Simulation summary

1. Ge₂WO₂F₆ (No. 7), (0 0 1) face: r2SCAN+rVV10 (remark: perhaps lowered by a distortion) surface energy 0.41 J/m2
2. Cu₁₃O₇ (No. 13), (1 0 0) face: r2SCAN+U+rVV10 surface energy 1.02 J/m2
3. Cd₃BeTe₄ (No. 215), (1 1 0) face: r2SCAN+rVV10 surface energy 0.39 J/m2
4. LaSc₃O₅ (No. 63), (1 3 1) face: r2SCAN surface energy 1.04 J/m2